When the reaction In-O + H2S → In-SH + H-O of one molecule with one In-O bond in amorphous InGaZnO4 (mean over 3 typical bonds) is calculated with PBE0-D3(BJ) on r²SCAN+rVV10 geometries (remark: the same calculation in r2SCAN+rVV10 missed its lab check on reaction energies; a learned potential made the glass; the search is unsure in glasses with a metal; many such bonds gave no path; at some sites the attacked bond doesn't fully break), the ΔEr with respect to the isolated gas molecule and the empty glass host (exothermic if < 0) is 1.88 eV.

We ran BEEF-vdW on rev-vdW-DF2 geometries on an ordered monolayer of the phosphonic acid C11H26NO3P (R-PO(OH)2 → RPO3H* + ½ H2, R = 11-aminoundecyl) on bare Pt(111) substrate (4.28 molecules per nm², 2 per cell) (remark: this kind of calculation missed its lab check; such changes were mostly too negative) and found that its Φ_coated − Φ_uncoated is -2.66 eV.

When heavily Ta-doped In₂O₃ (Ia-3) with 1.56% substitution on the In sublattice (4.8×10²⁰ cm⁻³) (periodic array of neutral dopants, site beside 6 O, at the undoped r2SCAN lattice, site symmetry 2, no spin-orbit coupling) is calculated with LAK on r²SCAN geometries (remark: the same calculation in HSE06 missed its lab check; another form is close in energy, and other methods may prefer it), the Burstein–Moss shift of the undoped host at the same electron concentration in the rigid-band approximation is 1.184 eV, the rigid-band electron optical effective mass of the undoped host at equal carrier density is 0.392 m_0 and the bare plasma frequency ωp of the pristine host under rigid-band n-type doping to the same carrier density is 1.83 eV.

When Mo(Ge) in ordered GeSe₀.₂₅S₀.₇₅ [P-1, triclinic] (an ordered alloy, on the 2i site with 3 S neighbours at a mean 2.44 Å) is calculated with r²SCAN+rVV10 with HSE06 band edges, the highest stable defect charge state is 1 e and the lowest stable charge state is -2 e.

We ran rev-vdW-DF2 on RuF₅ adsorbed on Ru/Si-terminated CsCl-type RuSi(110) precovered with 10.3 H per nm² (0.97 nm² cell) (remark: the layer rearranges into a higher form than its reference, and a lower one may exist; it may split as it lands) and found that its q_ads (Bader) is -2.67 e, its adsorption-induced work function change is 0.95 eV and its highest harmonic vibrational frequency of the adsorbate is 586 cm^-1.

We ran r²SCAN on HSE06 geometries on Hg(Ge) in diamond-cubic Ge [Fd-3m, cubic] (at the measured lattice, charge -1, spin 1/2, about Cs symmetry, nucleus: Ge with 4 Ge at 2.45 Å, 3.94 Å from the atom with the most spin, mean of 2 alike) (remark: probably depends on the cell's size; sensitive to the k-mesh) and found that its Voronoi atomic spin population ρ is 0.032 electrons.

When the dissociation of adsorbed SiBr₂CH₃ to adsorbed CH₃ and SiBr₂ on Si-terminated HfSi(210) (lattice constants b < c < a) is calculated with harmonic transition-state theory on optB88-vdW//rev-vdW-DF2 (remark: the same calculation in rev-vdW-DF2 missed its lab check on barriers), the log10(kf/s⁻¹) at 200 °C is -1.5, the log10(kf/s⁻¹) at 300 °C is 1.0, the log10(kf/s⁻¹) at 400 °C is 2.8 and the log₁₀(k_−1/s⁻¹), reverse step, per site with θ = 1 for each reacting adsorbate, T = 300 °C is 8.6.

We ran optB88-vdW on rev-vdW-DF2 geometries on an ordered monolayer of the phosphonic acid C12H11O3P (R-PO(OH)2 → RPO3H* + H*, R = biphenyl-4-yl, H* on a surface anion) on clean (10-10) facet of GaN (remark: not checked against measurements; a small difference, which magnifies errors; at one density or more, protons moved, so the layer isn't quite the equation's product) and found that its reaction energy per additional molecule as coverage goes from 2.43 to 3.04 nm⁻² (negative if favourable) is -6.8 eV and its reaction energy per additional molecule as coverage goes from 3.04 to 4.06 nm⁻² (negative if favourable) is -3.1 eV.

We ran r²SCAN on W on Si's site paired with one Si vacancy in WSi2 [I4/mmm] (remark: this method missed its lab check on diffusion in compounds; uses lower magnetic states in which it wasn't relaxed) and found that its basal-plane migration energy is 1.24 eV.

When the band of the bend of OH bonded to Hf and Si (one mode per cell) at the reacting site after the step O-HfI3* + H2O → O-HfI2(OH)* + HI (earlier: HfI4 binds at O-H and loses I as HI) on α-cristobalite SiO₂(101) surface with 4.9 single silanol groups per nm² (1.6 nm² cell) is calculated with rev-vdW-DF2 (remark: not checked against measurements; the product may have lower forms), the out-of-plane IR intensity per cell is 78 km/mol.

We ran r²SCAN on the Fe interstitial near the SiO₂/Si(001) interface (model 2) (1.5 Å into the Si from interface 1, bonded to 4 O at charge +2, bonded to 6 Si at charge -2, Fermi level at the VBM of Si, against bcc Fe) (remark: one site in one model; includes a wider rearrangement of the stack; the defect moves or rebonds away from this site; a charge may be bound only by the small cell; not checked against measurements) and found that its E_form(q = +1) is 1.87 eV.

When an O atom (bonded to 4 Hf at 2.06 to 2.44 Å; 4.1 Å from the defect's centre; 2.8 Å into the amorphous HfO2 from the interface) at interstitial O (charge -2; 0.3 Å into the amorphous SiO2 from the interface) in a stack of all-amorphous HfO₂-on-SiO₂ stack is calculated with r²SCAN ΔSCF on HSE06 geometries (remark: atoms' shifts narrowly missed their lab check; one small model of the interface; includes a wider rearrangement of the stack; atoms move off their sites), the O 1s core-level shift with respect to the mean binding energy in the interior of a-HfO₂ without the defect is -0.43 eV.

We ran harmonic transition-state theory on optB88-vdW//rev-vdW-DF2 on the surface reaction Ir(hfac)(CO)₂* -> Ir(hfac)(CO)* + CO* over the (211) facet of Ir precovered with 4.4 Al per nm² (1.82 nm² cell, hfac: hexafluoroacetylacetonate) (remark: the same calculation in rev-vdW-DF2 missed its lab check on clean surfaces' barriers; it may split as it lands; may be too fast, as any rise to the separated fragments isn't counted) and found that its log10(kf/s⁻¹) at 200 °C is 9.8, its log10(kf/s⁻¹) at 300 °C is 10.4 and its log10(kf/s⁻¹) at 400 °C is 10.9.

We ran PBEsol on rescaled r²SCAN geometries on an additional C atom in a-WN (mean over cells, without zero-point energy) (remark: not checked against measurements; a most stable site has a host atom moved to another place, and a lower one may have been missed; a lower path may have been missed; a cell of the glass isn't fully settled; the settled glass's own saddles weren't calculated, which makes the barrier unsure; an unconverged hop may be higher; for H in metallic glasses such barriers are mostly above the measured ones; a learned potential made the glass) and found that its diffusivity activation energy (Ea) is 3.24 eV.

We ran B3LYP-D4/C-PCM on Si–N bond cleavage in Si(CH₃)₃-NHSiH₃ (a cluster model of SiCN) by aqueous F⁻ in the presence of NH₄⁺ (3 further explicit waters, etchant at 1 mol/L, its parts already together, associative path) (remark: this method missed its lab check; ωB97M-V's Si-N barriers are far below those from measured etch rates) and found that its G(top) − G(bottom) at 25 °C for the two points that set the ωB97M-V barrier is 81.4 kJ mol⁻¹.

When the oxygen vacancy with an added nitrogen atom near the interface of Al₂SiO₅ deposited on GaN(0001) (0.8 Å into the amorphous Al2SiO5 from interface 1, the Ga face, (0001), of GaN against Al2SiO5) is calculated with r²SCAN (remark: one site in one model; a lower structure may be missing; not checked against measurements), the energy released on binding a free N atom, with the defect in charge state +2 both before and after is 2.40 eV, the binding energy of N in the p-type limit (EF at the GaN VBM, free-atom reference, positive if bound) is 2.40 eV and the Eb vs. free N atom (EF = Ev + Eg/2 in GaN, > 0 if bound) is 3.50 eV.